First-principles data

| Crystal | Method | Remark | Cahill-Watson-Pohl minimum thermal conductivity at T = 300 K [W/m·K] | High-temperature limit of the Cahill-Pohl minimum thermal conductivity [W/m·K] | Longitudinal sound velocity [km s⁻¹] | Shear wave speed [km s⁻¹] |
|---|---|---|---|---|---|---|
| amorphous Al$_{0.52}$Zr$_{0.2}$Si$_{0.19}$Mg$_{0.09}$O$_{1.65}$ | r2SCAN+rVV10 | a learned potential made the glass | 1.2 | 1.5 | 6.70 | 3.70 |